Relaxed structures from a DFT study of Ir(hfac)(CO) adsorbed on Ir(100)

They can include metastable forms and reference structures, such as a clean host or a free molecule. Learned potentials proposed many of the starting structures, and made any amorphous part.

A slab (C6F6HIr126O3), relaxed in rev-vdW-DF2 with the first 75 atoms held:
142
Lattice="13.643 0 0 0 13.643 0 0 0 25" pbc="T T F"
Ir 0 0 6
Ir 2.729 0 6
Ir 5.457 0 6
Ir 8.186 0 6
Ir 10.914 0 6
Ir 0 2.729 6
Ir 2.729 2.729 6
Ir 5.457 2.729 6
Ir 8.186 2.729 6
Ir 10.914 2.729 6
Ir 0 5.457 6
Ir 2.729 5.457 6
Ir 5.457 5.457 6
Ir 8.186 5.457 6
Ir 10.914 5.457 6
Ir 0 8.186 6
Ir 2.729 8.186 6
Ir 5.457 8.186 6
Ir 8.186 8.186 6
Ir 10.914 8.186 6
Ir 0 10.914 6
Ir 2.729 10.914 6
Ir 5.457 10.914 6
Ir 8.186 10.914 6
Ir 10.914 10.914 6
Ir 1.364 1.364 7.929
Ir 4.093 1.364 7.929
Ir 6.822 1.364 7.929
Ir 9.55 1.364 7.929
Ir 12.279 1.364 7.929
Ir 1.364 4.093 7.929
Ir 4.093 4.093 7.929
Ir 6.822 4.093 7.929
Ir 9.55 4.093 7.929
Ir 12.279 4.093 7.929
Ir 1.364 6.822 7.929
Ir 4.093 6.822 7.929
Ir 6.822 6.822 7.929
Ir 9.55 6.822 7.929
Ir 12.279 6.822 7.929
Ir 1.364 9.55 7.929
Ir 4.093 9.55 7.929
Ir 6.822 9.55 7.929
Ir 9.55 9.55 7.929
Ir 12.279 9.55 7.929
Ir 1.364 12.279 7.929
Ir 4.093 12.279 7.929
Ir 6.822 12.279 7.929
Ir 9.55 12.279 7.929
Ir 12.279 12.279 7.929
Ir 0 0 9.859
Ir 2.729 0 9.859
Ir 5.457 0 9.859
Ir 8.186 0 9.859
Ir 10.914 0 9.859
Ir 0 2.729 9.859
Ir 2.729 2.729 9.859
Ir 5.457 2.729 9.859
Ir 8.186 2.729 9.859
Ir 10.914 2.729 9.859
Ir 0 5.457 9.859
Ir 2.729 5.457 9.859
Ir 5.457 5.457 9.859
Ir 8.186 5.457 9.859
Ir 10.914 5.457 9.859
Ir 0 8.186 9.859
Ir 2.729 8.186 9.859
Ir 5.457 8.186 9.859
Ir 8.186 8.186 9.859
Ir 10.914 8.186 9.859
Ir 0 10.914 9.859
Ir 2.729 10.914 9.859
Ir 5.457 10.914 9.859
Ir 8.186 10.914 9.859
Ir 10.914 10.914 9.859
Ir 9.534 1.344 11.778
Ir 1.362 1.371 11.81
Ir 4.086 1.363 11.808
Ir 6.82 1.358 11.81
Ir 12.275 1.357 11.814
Ir 1.359 4.104 11.812
Ir 4.09 4.1 11.807
Ir 6.824 4.094 11.812
Ir 9.543 4.11 11.805
Ir 12.261 4.076 11.816
Ir 1.365 6.822 11.812
Ir 4.093 6.826 11.807
Ir 6.82 6.826 11.804
Ir 9.559 6.819 11.823
Ir 12.29 6.81 11.822
Ir 1.37 9.548 11.806
Ir 9.552 9.547 11.81
Ir 12.283 9.545 11.808
Ir 4.097 9.553 11.809
Ir 6.825 9.556 11.808
Ir 1.371 12.277 11.806
Ir 4.102 12.281 11.81
Ir 6.834 12.29 11.83
Ir 9.552 12.287 11.836
Ir 12.288 12.273 11.812
Ir 5.455 0.002 13.637
Ir 2.727 2.73 13.626
Ir 5.436 2.733 13.617
Ir 2.728 5.465 13.627
Ir 5.453 5.465 13.628
Ir 8.176 5.479 13.625
Ir 0.01 8.188 13.63
Ir 2.732 8.189 13.629
Ir 5.46 8.19 13.628
Ir 8.185 8.194 13.631
Ir 10.918 8.184 13.632
Ir 0.009 10.908 13.627
Ir 2.733 10.915 13.629
Ir 5.464 10.918 13.629
Ir 8.191 10.912 13.639
Ir 10.918 10.893 13.624
Ir 0.03 13.636 13.623
Ir 2.737 13.639 13.63
Ir 8.238 0.047 13.74
Ir 0.022 2.706 13.66
Ir 10.912 2.724 13.651
Ir 8.092 2.754 13.652
Ir 10.913 5.45 13.692
Ir 0.005 5.456 13.697
Ir 10.96 13.62 13.681
O 9.354 2.359 15.227
C 9.153 0.987 15.516
Ir 12.281 4.04 15.454
C 10.476 0.308 15.758
H 10.357 12.941 16.17
C 11.587 1.011 16.41
F 7.073 1.559 16.602
O 11.803 2.238 16.556
C 8.228 0.883 16.747
C 13.123 5.119 16.732
F 12.541 12.459 16.843
F 0.219 0.55 17.009
F 7.934 13.231 17.013
C 12.599 0.12 17.188
O 0.004 5.816 17.489
F 8.855 1.388 17.843
F 12.307 0.21 18.507

A slab (C6F6HIr126O3), relaxed in rev-vdW-DF2 with the first 75 atoms held:
142
Lattice="13.643 0 0 0 13.643 0 0 0 25" pbc="T T F"
Ir 0 0 6
Ir 2.729 0 6
Ir 5.457 0 6
Ir 8.186 0 6
Ir 10.914 0 6
Ir 0 2.729 6
Ir 2.729 2.729 6
Ir 5.457 2.729 6
Ir 8.186 2.729 6
Ir 10.914 2.729 6
Ir 0 5.457 6
Ir 2.729 5.457 6
Ir 5.457 5.457 6
Ir 8.186 5.457 6
Ir 10.914 5.457 6
Ir 0 8.186 6
Ir 2.729 8.186 6
Ir 5.457 8.186 6
Ir 8.186 8.186 6
Ir 10.914 8.186 6
Ir 0 10.914 6
Ir 2.729 10.914 6
Ir 5.457 10.914 6
Ir 8.186 10.914 6
Ir 10.914 10.914 6
Ir 1.364 1.364 7.929
Ir 4.093 1.364 7.929
Ir 6.822 1.364 7.929
Ir 9.55 1.364 7.929
Ir 12.279 1.364 7.929
Ir 1.364 4.093 7.929
Ir 4.093 4.093 7.929
Ir 6.822 4.093 7.929
Ir 9.55 4.093 7.929
Ir 12.279 4.093 7.929
Ir 1.364 6.822 7.929
Ir 4.093 6.822 7.929
Ir 6.822 6.822 7.929
Ir 9.55 6.822 7.929
Ir 12.279 6.822 7.929
Ir 1.364 9.55 7.929
Ir 4.093 9.55 7.929
Ir 6.822 9.55 7.929
Ir 9.55 9.55 7.929
Ir 12.279 9.55 7.929
Ir 1.364 12.279 7.929
Ir 4.093 12.279 7.929
Ir 6.822 12.279 7.929
Ir 9.55 12.279 7.929
Ir 12.279 12.279 7.929
Ir 0 0 9.859
Ir 2.729 0 9.859
Ir 5.457 0 9.859
Ir 8.186 0 9.859
Ir 10.914 0 9.859
Ir 0 2.729 9.859
Ir 2.729 2.729 9.859
Ir 5.457 2.729 9.859
Ir 8.186 2.729 9.859
Ir 10.914 2.729 9.859
Ir 0 5.457 9.859
Ir 2.729 5.457 9.859
Ir 5.457 5.457 9.859
Ir 8.186 5.457 9.859
Ir 10.914 5.457 9.859
Ir 0 8.186 9.859
Ir 2.729 8.186 9.859
Ir 5.457 8.186 9.859
Ir 8.186 8.186 9.859
Ir 10.914 8.186 9.859
Ir 0 10.914 9.859
Ir 2.729 10.914 9.859
Ir 5.457 10.914 9.859
Ir 8.186 10.914 9.859
Ir 10.914 10.914 9.859
Ir 1.377 1.355 11.815
Ir 4.114 1.37 11.847
Ir 6.843 1.383 11.793
Ir 9.554 1.363 11.831
Ir 12.286 1.363 11.804
Ir 1.366 4.091 11.804
Ir 4.103 4.081 11.825
Ir 6.823 4.099 11.814
Ir 9.546 4.082 11.819
Ir 12.281 4.096 11.803
Ir 1.358 6.822 11.804
Ir 4.084 6.821 11.799
Ir 6.822 6.831 11.799
Ir 9.553 6.824 11.803
Ir 12.277 6.822 11.808
Ir 1.358 9.547 11.807
Ir 4.076 9.55 11.8
Ir 12.275 9.547 11.805
Ir 6.813 9.554 11.808
Ir 9.549 9.551 11.805
Ir 1.367 12.266 11.812
Ir 4.101 12.294 11.813
Ir 6.822 12.279 11.813
Ir 9.542 12.295 11.827
Ir 12.275 12.276 11.807
Ir 10.938 0 13.63
Ir 0.001 2.728 13.627
Ir 2.704 2.737 13.635
Ir 10.941 2.731 13.626
Ir 0.001 5.457 13.627
Ir 2.722 5.459 13.627
Ir 5.449 5.495 13.614
Ir 8.19 5.483 13.62
Ir 10.918 5.457 13.625
Ir 2.719 8.18 13.623
Ir 5.453 8.188 13.621
Ir 8.187 8.185 13.625
Ir 10.911 8.186 13.629
Ir 13.638 8.182 13.629
Ir 8.189 10.89 13.622
Ir 10.917 10.913 13.627
Ir 13.635 10.903 13.626
Ir -0.001 13.64 13.627
Ir 2.701 0.001 13.68
Ir 5.443 0.016 13.684
Ir 5.436 2.764 13.695
Ir 8.212 2.786 13.728
Ir 2.703 10.899 13.684
Ir 5.463 10.868 13.659
Ir 8.191 13.588 13.751
Ir 4.125 12.199 15.433
C 8.041 1.339 15.636
O 6.013 2.741 15.618
O 5.967 0.036 15.68
C 7.343 0.039 15.706
C 7.362 2.659 15.675
H 9.031 1.338 16.096
F 7.492 4.871 16.592
F 7.427 11.474 16.635
C 3.327 11.159 16.743
C 7.907 3.598 16.769
F 9.259 3.601 16.82
C 7.87 12.74 16.799
F 9.219 12.711 16.843
O 2.803 10.479 17.518
F 7.454 3.188 17.978
F 7.428 13.166 18.008

A slab (C6F6HIr126O3), relaxed in rev-vdW-DF2 with the first 75 atoms held:
142
Lattice="13.643 0 0 0 13.643 0 0 0 25" pbc="T T F"
Ir 0 0 6
Ir 2.729 0 6
Ir 5.457 0 6
Ir 8.186 0 6
Ir 10.914 0 6
Ir 0 2.729 6
Ir 2.729 2.729 6
Ir 5.457 2.729 6
Ir 8.186 2.729 6
Ir 10.914 2.729 6
Ir 0 5.457 6
Ir 2.729 5.457 6
Ir 5.457 5.457 6
Ir 8.186 5.457 6
Ir 10.914 5.457 6
Ir 0 8.186 6
Ir 2.729 8.186 6
Ir 5.457 8.186 6
Ir 8.186 8.186 6
Ir 10.914 8.186 6
Ir 0 10.914 6
Ir 2.729 10.914 6
Ir 5.457 10.914 6
Ir 8.186 10.914 6
Ir 10.914 10.914 6
Ir 1.364 1.364 7.929
Ir 4.093 1.364 7.929
Ir 6.822 1.364 7.929
Ir 9.55 1.364 7.929
Ir 12.279 1.364 7.929
Ir 1.364 4.093 7.929
Ir 4.093 4.093 7.929
Ir 6.822 4.093 7.929
Ir 9.55 4.093 7.929
Ir 12.279 4.093 7.929
Ir 1.364 6.822 7.929
Ir 4.093 6.822 7.929
Ir 6.822 6.822 7.929
Ir 9.55 6.822 7.929
Ir 12.279 6.822 7.929
Ir 1.364 9.55 7.929
Ir 4.093 9.55 7.929
Ir 6.822 9.55 7.929
Ir 9.55 9.55 7.929
Ir 12.279 9.55 7.929
Ir 1.364 12.279 7.929
Ir 4.093 12.279 7.929
Ir 6.822 12.279 7.929
Ir 9.55 12.279 7.929
Ir 12.279 12.279 7.929
Ir 0 0 9.859
Ir 2.729 0 9.859
Ir 5.457 0 9.859
Ir 8.186 0 9.859
Ir 10.914 0 9.859
Ir 0 2.729 9.859
Ir 2.729 2.729 9.859
Ir 5.457 2.729 9.859
Ir 8.186 2.729 9.859
Ir 10.914 2.729 9.859
Ir 0 5.457 9.859
Ir 2.729 5.457 9.859
Ir 5.457 5.457 9.859
Ir 8.186 5.457 9.859
Ir 10.914 5.457 9.859
Ir 0 8.186 9.859
Ir 2.729 8.186 9.859
Ir 5.457 8.186 9.859
Ir 8.186 8.186 9.859
Ir 10.914 8.186 9.859
Ir 0 10.914 9.859
Ir 2.729 10.914 9.859
Ir 5.457 10.914 9.859
Ir 8.186 10.914 9.859
Ir 10.914 10.914 9.859
Ir 1.363 1.37 11.806
Ir 4.098 1.359 11.806
Ir 6.827 1.364 11.805
Ir 9.551 1.364 11.809
Ir 12.277 1.364 11.806
Ir 1.371 4.098 11.815
Ir 4.106 4.093 11.812
Ir 6.824 4.092 11.813
Ir 9.55 4.09 11.806
Ir 12.28 4.095 11.811
Ir 1.353 6.819 11.809
Ir 4.096 6.816 11.788
Ir 6.818 6.81 11.82
Ir 9.551 6.82 11.81
Ir 12.282 6.825 11.827
Ir 6.815 9.542 11.819
Ir 9.547 9.549 11.809
Ir 12.279 9.547 11.826
Ir 1.343 9.569 11.779
Ir 4.093 9.573 11.819
Ir 1.361 12.286 11.815
Ir 4.082 12.266 11.839
Ir 6.82 12.278 11.807
Ir 9.55 12.279 11.806
Ir 12.278 12.276 11.82
Ir 2.729 0.026 13.629
Ir 5.463 0.004 13.631
Ir 8.185 -0.001 13.629
Ir 10.914 0 13.627
Ir 13.641 0.013 13.631
Ir 2.731 2.728 13.626
Ir 5.466 2.725 13.627
Ir 8.188 2.727 13.63
Ir 10.915 2.729 13.63
Ir 13.641 2.726 13.629
Ir 8.191 5.448 13.631
Ir 13.639 5.44 13.63
Ir 10.91 5.453 13.63
Ir 2.751 8.17 13.581
Ir 8.186 8.184 13.63
Ir 10.9 8.187 13.631
Ir 5.482 10.918 13.638
Ir 8.19 10.916 13.63
Ir 10.903 10.914 13.632
Ir 2.713 5.434 13.667
Ir 5.455 5.451 13.696
Ir 0.019 8.189 13.712
Ir 5.465 8.193 13.682
Ir 0.006 10.904 13.689
Ir 2.726 10.908 13.692
Ir 4.051 6.862 15.435
C 0.801 10.351 15.624
O 2.166 10.513 15.571
C 0.309 8.914 15.759
H 12.926 8.894 16.145
C 1.109 7.848 16.352
O 2.361 7.76 16.444
C 5.109 6.03 16.735
F 0.625 12.52 16.653
F 12.67 6.676 16.826
C 0.249 11.23 16.768
F 12.538 11.191 16.832
F 0.886 5.529 16.93
C 0.34 6.744 17.133
O 5.794 5.503 17.502
F 0.719 10.775 17.959
F 0.44 7.032 18.452

A slab (C6F6HIr126O3), relaxed in rev-vdW-DF2 with the first 75 atoms held:
142
Lattice="13.643 0 0 0 13.643 0 0 0 25" pbc="T T F"
Ir 0 0 6
Ir 2.729 0 6
Ir 5.457 0 6
Ir 8.186 0 6
Ir 10.914 0 6
Ir 0 2.729 6
Ir 2.729 2.729 6
Ir 5.457 2.729 6
Ir 8.186 2.729 6
Ir 10.914 2.729 6
Ir 0 5.457 6
Ir 2.729 5.457 6
Ir 5.457 5.457 6
Ir 8.186 5.457 6
Ir 10.914 5.457 6
Ir 0 8.186 6
Ir 2.729 8.186 6
Ir 5.457 8.186 6
Ir 8.186 8.186 6
Ir 10.914 8.186 6
Ir 0 10.914 6
Ir 2.729 10.914 6
Ir 5.457 10.914 6
Ir 8.186 10.914 6
Ir 10.914 10.914 6
Ir 1.364 1.364 7.929
Ir 4.093 1.364 7.929
Ir 6.822 1.364 7.929
Ir 9.55 1.364 7.929
Ir 12.279 1.364 7.929
Ir 1.364 4.093 7.929
Ir 4.093 4.093 7.929
Ir 6.822 4.093 7.929
Ir 9.55 4.093 7.929
Ir 12.279 4.093 7.929
Ir 1.364 6.822 7.929
Ir 4.093 6.822 7.929
Ir 6.822 6.822 7.929
Ir 9.55 6.822 7.929
Ir 12.279 6.822 7.929
Ir 1.364 9.55 7.929
Ir 4.093 9.55 7.929
Ir 6.822 9.55 7.929
Ir 9.55 9.55 7.929
Ir 12.279 9.55 7.929
Ir 1.364 12.279 7.929
Ir 4.093 12.279 7.929
Ir 6.822 12.279 7.929
Ir 9.55 12.279 7.929
Ir 12.279 12.279 7.929
Ir 0 0 9.859
Ir 2.729 0 9.859
Ir 5.457 0 9.859
Ir 8.186 0 9.859
Ir 10.914 0 9.859
Ir 0 2.729 9.859
Ir 2.729 2.729 9.859
Ir 5.457 2.729 9.859
Ir 8.186 2.729 9.859
Ir 10.914 2.729 9.859
Ir 0 5.457 9.859
Ir 2.729 5.457 9.859
Ir 5.457 5.457 9.859
Ir 8.186 5.457 9.859
Ir 10.914 5.457 9.859
Ir 0 8.186 9.859
Ir 2.729 8.186 9.859
Ir 5.457 8.186 9.859
Ir 8.186 8.186 9.859
Ir 10.914 8.186 9.859
Ir 0 10.914 9.859
Ir 2.729 10.914 9.859
Ir 5.457 10.914 9.859
Ir 8.186 10.914 9.859
Ir 10.914 10.914 9.859
Ir 4.097 1.352 11.814
Ir 6.831 1.362 11.798
Ir 9.558 1.367 11.803
Ir 12.299 1.364 11.838
Ir 1.379 4.087 11.817
Ir 4.079 4.088 11.833
Ir 6.823 4.09 11.806
Ir 9.545 4.101 11.806
Ir 12.275 4.105 11.8
Ir 1.358 6.816 11.804
Ir 4.09 6.816 11.809
Ir 6.819 6.821 11.806
Ir 9.541 6.828 11.807
Ir 12.254 6.841 11.78
Ir 1.364 9.544 11.801
Ir 4.096 9.54 11.8
Ir 6.822 9.547 11.806
Ir 9.546 9.552 11.807
Ir 12.271 9.558 11.794
Ir 1.364 12.274 11.825
Ir 4.08 12.284 11.817
Ir 6.826 12.274 11.799
Ir 9.556 12.278 11.804
Ir 12.295 12.307 11.834
Ir 1.381 1.362 11.854
Ir 8.19 0.002 13.623
Ir 10.892 0.002 13.636
Ir 5.486 2.732 13.617
Ir 8.195 2.729 13.622
Ir 10.909 2.738 13.624
Ir 5.455 5.463 13.623
Ir 8.181 5.459 13.628
Ir 10.912 5.471 13.616
Ir 13.604 5.499 13.645
Ir 2.725 8.172 13.622
Ir 5.455 8.185 13.628
Ir 8.181 8.185 13.627
Ir 10.912 8.193 13.626
Ir 13.63 8.185 13.614
Ir 2.74 10.868 13.615
Ir 5.461 10.906 13.621
Ir 8.186 10.917 13.625
Ir 10.912 10.916 13.627
Ir 13.628 10.878 13.618
Ir 5.489 13.623 13.609
Ir 13.617 0.006 13.713
Ir 13.617 2.759 13.655
Ir 2.727 5.471 13.692
Ir 2.788 2.69 13.814
Ir 2.79 13.571 13.793
Ir 1.281 4.193 15.436
O 0.48 0.187 15.667
C 2.908 0.632 15.835
C 1.746 13.42 15.804
C 2.867 2.123 15.94
H 3.788 0.164 16.29
F 5.29 2.137 16.289
F 0.879 11.259 16.448
O 1.773 2.65 16.587
C 0.243 5.197 16.625
C 4.096 2.635 16.741
F 4.191 3.977 16.747
F 3.04 11.551 16.651
C 1.837 12.173 16.71
O 13.25 5.847 17.337
F 3.99 2.224 18.025
F 1.658 12.582 17.988
